YTeBr (#59) by r2SCAN+D4 -> mass that the first step gives off as Br 6.7 %
Y2V2Co15 (R-3m) by r²SCAN -> density 7.98 g/cm³, energy above competing phases 21 meV/atom, cohesive energy 4.73 eV/atom
SrZrN2 (#166) by r²SCAN -> density 5.89 g/cm³, energy above competing phases -85 meV/atom
Ti4Fe3Pd (#229) by r²SCAN -> volume 14 Å³ per atom
LiSm2IrO6 (#14) by PBE (remark: 4f moments left out) -> largest atomic moment 0.75 μB, magnetisation 0.00 T, size of the spin polarisation at Fermi level 0.0 %, lead of parallel spins over the best other order -2 meV per magnetic atom
CsI·2H2O (#99) by r2SCAN+rVV10 -> energy of formation -1.2 eV per atom
VSbO4 (P-421m) by r2SCAN+U -> largest atomic moment 1.53 μB, magnetisation 0.00 T, lead of parallel spins over the best other order -5 meV per magnetic atom
KNaPtTe2 (#59) by HSE06 -> calculated least direct gap 1.89 eV
Ba2BiInSe5 (Cmc21) by r2SCAN+rVV10 -> density 6.04 g/cm³, energy above competing phases -24 meV/atom, cohesive energy 4.03 eV/atom [expt.: density = 6.049 g/cm³ (single crystal, 293 K, X-ray density, single-crystal X-ray diffraction)]
Mg2Hf2Ta2O11 (#12), no spin by PBE -> calculated band gap 3.2 eV
LaBC5 (#20) by r²SCAN -> bulk modulus 172 GPa
Cs2AgYBr6 (Fm-3m) by HSE06 -> net moment 0.0 μB per atom
LiAgIn2Te4 (#121) by HSEsol -> calculated band gap 1.2 eV
ZnBe2N2 (#139) by r2SCAN+rVV10 -> net moment 0.0 μB per atom
Na2TlBi (#225) by r²SCAN -> shear modulus 19.6 GPa, Young's modulus 47 GPa
WF3 (#227) by r2SCAN+U -> energy of formation -2.5 eV per atom
MgAl2S4 (#166) by an optimally tuned hybrid (PBE-based) -> calculated excess of the least direct gap over the band gap, by the optimally tuned hybrid 0.23 eV, tuned share of exact exchange at short range 35.6 %, spread of the Wannier function that it's tuned on 1.93 Å²
Pb2ZnWO6 (#31) by HSE06 -> calculated least direct gap 3.60 eV
CsSrPS4 (#11) by PBE -> density 2.98 g/cm³, cohesive energy 3.79 eV/atom
LaTc4O12 (#229) by r²SCAN -> volume 13 Å³ per atom
CsTl3F4 (Cmm2) by r²SCAN -> volume 24 Å³ per atom
Cs2AgCuF8 (Immm) by HSE06 -> calculated band gap 3.6 eV
FeCO3 (C2/c), element: Fe by PBEsol+U+V -> mean U by linear response 7.47 eV, mean V to the ligands by linear response 0.94 eV, d share of the valence-band top by PBEsol+U+V 16 %
LaRhPH (#109) by r²SCAN -> volume 16 Å³ per atom
Cs2BrCl (R-3m) by diffusion Monte Carlo on cohesion (with LDA's fixed nodes) -> cohesive energy by diffusion Monte Carlo 3.28 eV per atom
Li2MnTeO6 (P-31c) by PBE -> volume 11 Å³ per atom
AgMnF4 (#14) by PBE -> volume 15 Å³ per atom
Ba4As2O (Cmce) by r²SCAN -> electronic permittivity by r2SCAN 7.43
CaBiO2I (#63) by PBE -> density 6.05 g/cm³, energy above competing phases -62 meV/atom, cohesive energy 4.21 eV/atom
NdAlTeO6 (#149) by r2SCAN+rVV10 -> density 5.83 g/cm³, energy above competing phases -8 meV/atom
Rb2CuMnCl6 (#166) by r2SCAN+U+rVV10 -> energy of formation -1.6 eV per atom
LuOCl (Amm2) by r²SCAN -> electronic permittivity by r2SCAN 3.47